| formula | space group | case | theory | remark | result |
|---|---|---|---|---|---|
| Ru3Ir5P4 | No. 215 | - | r2SCAN | - | density 13.60 g/cm³; cohesive energy 6.12 eV/atom; states at Fermi level 0.73 per eV per atom |
| ordered Cs0.5Rb0.5H | No. 225 | ion: H, by: vacancy, directions: 3 | r2SCAN+rVV10 (on a learned potential's structures, which DFT didn't relax again where its forces were small, with any size correction from that potential's own relaxations) | - | migration barrier for H by vacancies in all three directions 0.22 eV |
| MgZn6Ge4TeO18 | No. 143 | - | PBEsol | - | formation energy -1.62 eV/atom |
| BeCN2 | No. 33 | - | r2SCAN | - | formation energy -0.47 eV/atom |
| HF/HCOOH at 250 °C and 3000 Pa | - | - | PBE-D3 | the pressure is the additive's, beside 1,000 Pa of HF | helper's saddle energy on nitride -0.55 eV; helper's share of the nitride's rate 0.89; helper's saddle energy on oxide 0.03 eV; log10 of the nitride's etch rate in nm/min 0.39; log10 of the selectivity for nitride 3.85 |
| ThAsSe | No. 129 | - | r2SCAN | - | mean surface energy of the equilibrium shape 0.63 J/m²; share of the equilibrium shape on its main form of face 45 %; flatness of the equilibrium shape 1.73; elongation of the equilibrium shape 1; formation energy of a 5 nm particle -1.505 eV per atom |
| CuSe2Cl | No. 14 | H interstitial defect (H_i) | the study of a defect (r2SCAN+rVV10, against HSE06's band edges) | - | defect's formation energy in mid-gap, under the growth that favours it 1.17 eV |
| CaAuSn(110) surface | No. 216 | - | r2SCAN | - | work function 3.44 eV |
| LaInF6 | No. 11 | - | r2SCAN+rVV10 | - | formation energy -3.65 eV/atom |
| VCu2Ga5 | I4/mmm | - | r2SCAN | - | formation energy -0.06 eV/atom |
| Ta2N2Se | No. 164 | - | r2SCAN+rVV10 | - | volume 13.8 Å³/atom |
| LiTl3Cl6 | Fm-3m | - | r2SCAN+rVV10 | - | volume 25.7 Å³/atom |
| Ti2HgN | No. 194 | - | r2SCAN | - | volume 14.2 Å³/atom |
| PrPtP | P-6m2 | - | r2SCAN | 4f moments left out | net magnetic moment 0.00 μB/atom |
| Lu2HfO5 | No. 44 | - | r2SCAN | - | volume 13.1 Å³/atom |
| CuBe2GaSe4(110) surface | No. 121 | - | r2SCAN+rVV10 | - | semilocal ionisation energy 5.40 eV; semilocal electron affinity 3.43 eV |